First-principles data

According to DFT-HSE06, GaBNP (P3m1) has a theoretical band gap of 1.4 eV.
At the r2SCAN+rVV10 level, a (1 0 0)-oriented MnNb₈ surface (I4/mmm) (19.3 Å thick film) shows a surface energy of 2.7 J/m2.
At the DFT-PBEsol level, CrY₂MgB (P4/mmm) shows an elastic constant C13 of 32.93 GPa, an elastic constant C33 of 159.2 GPa, an elastic constant C44 of 34.69 GPa, a largest spin moment on one atom of 2.100 μB, a Poisson's ratio (Hill average) of 0.247 and a longitudinal speed of sound in a polycrystal of 5.495 km/s.
According to optB86b-vdW, a thin film exposing the (101) face of Al₄AuPd (~14 Å thick ({111} of the parent cubic lattice), outermost Al replaced by Sn) has a density of states within about 0.2 eV of the Fermi level of 0.455 states/eV per atom.
At the DFT-HSE06 level, a (1 0 1)-oriented Cu₂BeI₄ surface (I4̄2m) (15.8 Å thick film) shows a surface energy of 0.1 J/m2.
At the DFT-r2SCAN level, a 2D sheet of PtVSe₄ shows a largest spin moment on one atom of 1.284 μB.
At the DFT-r2SCAN level, a neutral vacant Al site (site 2 of 2) in Al₃MnV₁₂ (Pmmm) (32-atom host supercell, chemical potentials taken from the elemental phases) shows a formation energy of 4.0 eV.
At the GAM level, Zn₆RuFe (Cmcm) (remark: not the ground state) shows a magnetic moment of 0.3 μB/atom.
At the DFT-r2SCAN level, Ag₂La₂O₅ (C2/m) shows a lattice constant a of 13.18 Å, a lattice constant b of 4.251 Å, a lattice constant c of 5.229 Å, a density of 6.960 g/cm³, a mean distance to the nearest neighbour of 2.158 Å and a β of the conventional cell of 110.8 °.
According to DFT-r2SCAN, BiIn₅Ag₂Ni₂ (P3m1) has a formation energy of 0.0 eV/atom.
According to r2SCAN+rVV10, a neutral H interstitial in Au₄Tl₂S₃ (Pmmn) (36-atom host supercell, chemical potentials taken from the elemental phases) has a formation energy of 1.5 eV.
At the DFT-HSE06 level, a (0 0 1)-oriented GaCuV₂ surface (P2₁/m) (8.3 Å thick film) shows a theoretical band gap of 0.0 eV.
At the HSE12s level, the (110) surface of Nb8Ir (I4/mmm) (13.7 Å film) shows a theoretical band gap of 0.0 eV.
At the DFT-HSE06 level, N at the O position in NbZr₃O (R3̄m) (substituted fraction x = 1/7) shows a density of states within about 0.4 eV of the Fermi level of 0.504 states/eV per atom.
According to r2SCAN+SOC, Sb at the Sn position in SnIn₄Ag₃ (P3m1) (substituted fraction x = 1/4) (remark: doubtful: it includes the strain energy of another functional's geometry) has a substitution energy of 0.0 eV.
At the DFT-HSE06 level, As at the Si position (6-fold site) in Pt₂Si₃ (P6₃/mmc) (substituted fraction x = 1/24) shows a substitution energy of 0.6 eV.
According to PBEsol+DMFT, AgNi₄La₂Sb₃ (P4̄m2) has a largest lasting moment of a d shell in the paramagnet of 0.059 μB, a largest instantaneous moment of a d shell of 0.956 μB and a mass enhancement of the quasiparticles of 1.237.
At the TM level, a (1 0 1)-oriented Al₃ZnRu₂ surface (P4/mmm) (11.7 Å thick film) shows a work function of 4.0 eV.
According to MS0, a neutral vacant Zn site (site 2 of 4) in ordered Hf₀.₂₅Zr₀.₇₅Zn₂ (P3m1) (36-atom host supercell, chemical potentials taken from the elemental phases) (remark: doubtful: it includes the strain energy of another functional's geometry) has a formation energy of 2.1 eV.
According to DFT-HSE06, ZnPd₆Zr (P4/mmm) has a density of states within about 0.4 eV of the Fermi level of 0.380 states/eV per atom.
At the MACE-MPA-0 (machine-learned potential) level, a (112̄0)-oriented Ga₄Ni₂CoCa surface (R3̄m) (4.0 Å thick film) shows a surface energy of 1.1 J/m2.
At the DFT-r2SCAN level, Al₄In₈P₆Sb₅As (Cm) shows a mean distance from As to its 4 nearest neighbours of 2.558 Å and a mean distance from Sb to its 4 nearest neighbours of 2.743 Å.
At the PBEsol+SOC level, a (0001) film of Ba (about 14 Å thick, with Eu for the outermost Ba) shows a theoretical band gap of 0.0 eV.
According to HSE03, AgIrBa₂N (P4/mmm) has a density of states within about 0.4 eV of the Fermi level of 0.355 states/eV per atom.